DFT results

natively oxidized Cu (modeled by Cu2O(100), 5.6 μ-OH/nm²) vs amorphous SiO2 (4.1 OH/nm²), initial uptake of HfCl4 after the inhibitor aniline (100 Pa; a layer with a one-molecule gap in each cell wherever it stays), precursor at 10 Pa by transition-state theory on rev-vdW-DF2//r2SCAN+rVV10 (no better than guessing on published processes) (remark: this method missed its lab check on sticking probabilities; first steps on ideal surfaces, not a film's selectivity; one patch of a glass that a learned potential made; the slab has a lower form; this approach missed its lab check on selectivity; uptake on oxidised Cu may be too low) -> log10 of the uptake rate on oxidised Cu over that on SiO2 (150 °C) -0.4, log10 of the uptake rate on oxidised Cu over that on SiO2 (250 °C) -1.3, log10 of the uptake rate on oxidised Cu over that on SiO2 (350 °C) -1.1